DFT results

According to DFT (PBEsol), a rhombohedral Cd2Zn2Se3Te(11-20) slab in R3m, #160 (film thickness 8.4 Å) has a calculated E_g^dir of 1.432 eV.
At the r2SCAN+SOC level, a tetragonal Mg4AgGa5(101) slab in P4/mmm, #123 (film thickness 8.9 Å) shows a DOS within ~0.2 eV of E_F of 0.411 states/eV per atom.
According to SOGGA, a cubic PuRh3(111) slab in Pm-3m, #221 (film thickness 9.1 Å) has a DOS within ~0.2 eV of E_F of 4.437 states/eV per atom.
According to DSH, ZnTe has a calculated largest energy gap near the Fermi level of 2.683 eV and a calculated highest occupied to lowest unoccupied eigenvalue gap of 2.683 eV. As measured, ZnTe (F-43m) has a band gap of 2.26 eV (bulk).